Calculated properties

Q: What does r2SCAN meta-GGA give for orthorhombic InAg3Ba3 (011) in #63?
A: The E_vac − EF is 2.36 eV.

Task: estimate the r2SCAN meta-GGA result for monoclinic Zr2Y2N3 (001) in #12.
Answer: E_vac − EF 3.60 eV

Task: estimate the r2SCAN meta-GGA result for the (101) surface of Sc6Ni2In in Immm (no spin).
Answer: E_vac − EF 3.84 eV

Task: estimate the r2SCAN meta-GGA result for the (210) surface of HfNiSi in Pnma (no spin).
Answer: E_vac − EF 4.36 eV